Within HSE06 on r2SCAN geometries, ZnO (hexagonal, P63mc) with 6.25% Ti occupancy on the Zn site (2.6×10²¹ cm⁻³) (periodic array of neutral dopants, at the undoped r2SCAN lattice, site symmetry m, no spin-orbit coupling) (remark: not checked against measurements; another form is close in energy, and other methods may prefer it) is found to have a centroid of the lowest majority-spin Ti d-derived conduction-band level above the VBM of 5.18 eV, an Ed,min − EV for the lowest majority-spin Ti d level in the conduction band of 5.03 eV, a top of the lowest spin-majority Ti d-derived band in the CB, measured from the VBM of 5.48 eV, an occupancy of the lowest majority-spin Ti d resonance in the conduction band of 0.0 % and a localization on Ti of the lowest majority-spin Ti d level in the CB of 74 %.